Calculated properties

[DFT-PBEsol] Al3NPAs in P3m1, No. 156, ε = +2.4% along [0001], all other strain components zero: energy relative to the unstrained cell = 5.647 meV/atom, uniaxial stress, positive in tension = 4.298 GPa
[EAM (force field)] Al2Cu4Pt in R3m, No. 160, -0.8% axial strain in the [0001] direction: energy relative to the unstrained cell = 0.379 meV/atom, uniaxial stress, positive in tension = -1.143 GPa
[CHGNet 0.3.0+D3(BJ) (machine-learned potential)] WS2 in P63/mmc, +2.4% biaxial strain in the (0001) plane: energy relative to the unstrained cell = 13.36 meV/atom, mean in-plane stress, positive in tension = 4.807 GPa
[SevenNet-l3i5 (machine-learned potential)] PbTaSe2 in P-6m2, No. 187, -3% axial strain in the [11-20] direction: energy relative to the unstrained cell = 4.754 meV/atom, uniaxial stress, positive in tension = -2.772 GPa
[DFT (LDA)] PbCd4S4Se in I-4m2, +1.5% biaxial strain in the (100) plane: energy relative to the unstrained cell = 2.774 meV/atom, mean in-plane stress, positive in tension = 1.220 GPa
[CHGNet 0.3.0 (machine-learned potential)] InPt4Gd in F-43m, No. 216, biaxial ε_∥ = -0.75%, (001) plane: energy relative to the unstrained cell = 0.609 meV/atom, mean in-plane stress, positive in tension = -0.705 GPa
[DFT-PBEsol] BaSrF4 in P4/nmm, +1% biaxial strain in the (001) plane: energy relative to the unstrained cell = 0.878 meV/atom, mean in-plane stress, positive in tension = 1.114 GPa
[PET-MAD-S 1.6 (machine-learned potential)] ordered SnS1.75Se0.25 in R3m, No. 160, biaxial ε_∥ = -2.4%, (10-10) plane: energy relative to the unstrained cell = 8.785 meV/atom, mean in-plane stress, positive in tension = -2.521 GPa
[GFN1-xTB (tight binding)] Ti6CN5 in C2/m, +3% biaxial strain in the (001) plane: energy relative to the unstrained cell = 21.41 meV/atom, mean in-plane stress, positive in tension = 10.77 GPa
[optB88-vdW] rhombohedral TaBiBa2O6, +1% axial strain in the [0001] direction: energy relative to the unstrained cell = 0.684 meV/atom, uniaxial stress, positive in tension = 1.318 GPa
[PET-OMat-S (machine-learned potential)] InRh3Fe2 in P-3m1, No. 164, biaxial ε_∥ = +0.5%, (11-20) plane: energy relative to the unstrained cell = 0.612 meV/atom, mean in-plane stress, positive in tension = 1.310 GPa
[MACE-MPA-0 (machine-learned potential)] GaInSc2O6 in R3, No. 146, biaxial ε_∥ = -1%, (11-20) plane: energy relative to the unstrained cell = 1.979 meV/atom, mean in-plane stress, positive in tension = -2.725 GPa